DFT results

r2SCAN predicts that TaVS$_5$ (tantalum vanadium sulfide) (P$\bar{1}$, #2) has a density of states within about 0.4 eV of the Fermi energy of 0.357 states/eV per atom, a shear modulus (VRH average) of 39.90 GPa, a modulus of elasticity (Hill average) of 91.78 GPa, a ν$_H$ of 0.150, a longitudinal wave speed c$_L$ in a polycrystal of 4.527 km/s and a polycrystalline shear wave velocity of 2.905 km/s.

PBEsol+D3(BJ) predicts that CsLiMgTe2 (C2/m) (remark: doubtful: it includes the strain energy of another functional's geometry) has an E$_f$ of -1.0 eV/atom.

PET-OMAD-S (machine-learned potential) gives In2BiAs (I-42d) (remark: without LO-TO splitting) a highest-frequency Γ mode without LO–TO splitting of 206 cm^-1.

r2SCAN gives Al$_3$As$_2$Sb (Cmc2$_1$, #36) (remark: without LO-TO splitting) a highest-frequency Γ mode without LO–TO splitting of 370 cm^-1.

PBEsol+DMFT predicts that trimanganese silicide (Mn$_3$Si) (Pm$\bar{3}$n, #223) (on the lattice of Mo3Si) has a max. long-lived d moment (PM state) of 3.040 μ_B and a highest instantaneous on-site magnetic moment of the d electrons of 3.343 μ_B.

PBEsol gives SrMgAsH (P3m1, #156) (remark: doubtful: it relaxed to a cell whose proportions differ from the given one's by over 8%) a lowest zone-center optical phonon frequency (negative if imaginary) of 51.89 cm^-1, an average electronic part of the relative permittivity of 8.686 and an orientationally averaged refractive index in the long-wavelength limit of 2.947.

PET-OMat-S (machine-learned potential) gives NaCaClBr$_2$ (Cmcm, #63) an E$_f$ of -2.1 eV/atom.

Stillinger-Weber (force field) predicts that Cd$_2$Hg$_2$SeTe$_3$ (P3m1, #156) has a bulk modulus B$_0$ of 45 GPa.